orthorhombic FeCaSi in Cmme, #67 / r²SCAN+rVV10 / ħω_p 1.32 eV / Fermi velocity v_F (rms) 3.65 ×10⁵ m/s / product of electrical resistivity ρ and carrier mean free path λ 106 ×10⁻¹⁶ Ω m² / lowest Drude plasma frequency 0.38 eV / Drude plasma energy (maximum over directions) 2.07 eV / product of resistivity and electron mean free path along the most favourable axis 44.5 ×10⁻¹⁶ Ω m²
tetragonal InGaAs2(100) [zincblende (110)] on a cubic Cu2O(110) substrate / r²SCAN+rVV10 / interface dipole barrier 0.17 eV
tetragonal ZnIrNiFe in I-4m2, #119, recoil-free γ-ray resonance absorption by iridium-193 / r2SCAN meta-GGA / QS(Ir) 1.22 mm/s / V_zz at the Ir nucleus 7.88 ×10²¹ V/m² / Ir-site field-gradient asymmetry parameter 0.00
Mo2Rh6Pt in Fmmm / r2SCAN meta-GGA / V_zz at the Pt nucleus -2.95 ×10²¹ V/m² / Pt-site field-gradient asymmetry parameter 0.79
MoPd2Au in R-3m / r2SCAN meta-GGA / V_zz at the Au nucleus 13.3 ×10²¹ V/m² / Au-site field-gradient asymmetry parameter 0.00 / Au quadrupolar coupling magnitude 175 MHz / highest Au NQR frequency 87.7 MHz
tetragonal IrCsO4 in I41/a, #88, recoil-free γ-ray resonance absorption by iridium-193 / r2SCAN meta-GGA / QS(Ir) 0.38 mm/s / V_zz at the Ir nucleus 2.45 ×10²¹ V/m² / Ir-site field-gradient asymmetry parameter 0.02
rutile TiO2 in P42/mnm, #136, substitutional Cl impurity at the O site, in the growth regime where the defect forms most readily / r²SCAN with HSE06 band edges (remark: further charges may be stable) / charge-state +1 formation energy (E_F at the VB maximum) -1.16 eV
LuTaO4 in I41/a, W on Ta's site / r²SCAN with HSE06 band edges / transition level ε(+/0) measured from the VBM 4.09 eV / transition level ε(+/0) measured down from the CBM 1.92 eV / transition level ε(0/-) measured from the VBM 4.67 eV / transition level ε(0/-) measured down from the CBM 1.34 eV